Calculations on Al₄ZrTiO₁₀ (space group Amm2) with DFT (PBEsol) yield a formation energy of -3.12 eV/atom.
Calculations on a sheet of ZrSnN2Cl2 with DFT (PBEsol) yield a formation energy of -1.09 eV/atom.
With DFT (LDA), we obtain for In₃N₂As (space group Imm2) (remark: doubtful: it includes the strain energy of another functional's geometry) a formation energy of -0.18 eV/atom.
Calculations on W₂TaMo (space group Ama2) with DFT (r2SCAN) yield a formation energy of 0.11 eV/atom.
Calculations on Li₄SrPb₃N₄ (space group I-42m) with PET-OMat-S (machine-learned potential) yield a formation energy of -0.02 eV/atom.
Calculations on Y₅InN₆ (space group C2/m) with DFT (LDA) (remark: doubtful: it includes the strain energy of another functional's geometry) yield a formation energy of -1.78 eV/atom.
Calculations on Ag₄SeSO₈ (space group F222) with SevenNet-l3i5 (machine-learned potential) yield a formation energy of -0.65 eV/atom.
Calculations on spinel CdAl₂S₄ (space group Fd-3m) with DFT (r2SCAN) yield a formation energy of -1.14 eV/atom.
Calculations on a freestanding sheet of WMoO₆ (space group Pmn2₁) (layer number N = 1) with DFT (r2SCAN) (remark: doubtful: it includes the strain energy of another functional's geometry) yield a formation energy of -2.14 eV/atom.
Calculations on a freestanding sheet of HfZrS₄ (space group P2/m) (layer number N = 1) with DFT (LDA) (remark: doubtful: it includes the strain energy of another functional's geometry) yield a formation energy of -1.64 eV/atom.
Calculations on HgZnSeTe (space group R3m) with DFT (r2SCAN) yield a formation energy of -0.43 eV/atom.
Calculations on BPS₂O₂ (space group C2) with MACE-MPA-0 (machine-learned potential) yield a formation energy of -1.20 eV/atom.
With DFT (PBE), we obtain for K₂PdH₄ (space group I4/mmm) (remark: doubtful: it includes the strain energy of another functional's geometry) a formation energy of -0.29 eV/atom.
With AM05, we obtain for NbWMo2Ge4Si4 (space group P1) a formation energy of -0.40 eV/atom.
Calculations on TiNbSi₄ (space group P2₁/m) with WC yield a formation energy of -0.56 eV/atom.
With PBE+D3(BJ), we obtain for a sheet of Hf3TaSSe7 (space group Cm) (1 layer) a formation energy of -1.11 eV/atom.
With SevenNet-l3i5 (machine-learned potential), we obtain for Sc₂GaN₃ (space group Cmc2₁) (remark: doubtful) a formation energy of -1.28 eV/atom.
Calculations on MnCoBi2Sb2 (space group Pm) with SevenNet-l3i5 (machine-learned potential) yield a formation energy of 0.01 eV/atom.
Calculations on Ti4AuZn (space group C2/m) with optB88-vdW (remark: doubtful: it includes the strain energy of another functional's geometry) yield a formation energy of -0.27 eV/atom.
Calculations on Ge2BiSbTe5 (space group Cm) with DFT (LDA) (remark: doubtful: it includes the strain energy of another functional's geometry) yield a formation energy of -0.07 eV/atom.
Calculations on CrWB₂ (space group Amm2) with DFT (LDA) yield a formation energy of -0.48 eV/atom.
With r²SCAN+rVV10, we obtain for Ag6In8BiSb (space group Cm) a formation energy of 0.03 eV/atom.
Calculations on Cs2LiGaHF5 (space group Cm) with PET-MAD-S 1.6 (machine-learned potential) yield a formation energy of -2.64 eV/atom.
Calculations on a freestanding sheet of Janus PtSSe (layer number N = 1) with vdW-DF-C09 (remark: doubtful: it includes the strain energy of another functional's geometry) yield a formation energy of -0.30 eV/atom.